DFT results

At the r2SCAN level, hexagonal CrRu3 (space group P63/mmc) shows a bulk modulus of 243 GPa.
At the r²SCAN+rVV10 level, monoclinic NaVMoO6 (space group Cm) shows a bulk modulus of 65 GPa.
At the r2SCAN level, hexagonal Eu3SiO5 (space group P63mc) shows a bulk modulus of 97 GPa.
At the r2SCAN level, orthorhombic HfZr2O2 (space group Amm2) shows a bulk modulus of 162 GPa.
At the r²SCAN+rVV10 level, orthorhombic HfTe5 (space group Cmcm) shows a bulk modulus of 25 GPa.
According to r2SCAN, SrTeI (space group P4/nmm) has a bulk modulus of 32 GPa.
At the r2SCAN level, orthorhombic VPtSi (space group Pnma) (spin polarization neglected) shows a bulk modulus of 215 GPa.
At the r2SCAN level, VCr2P3 (space group P63/mmc) shows a bulk modulus of 114 GPa.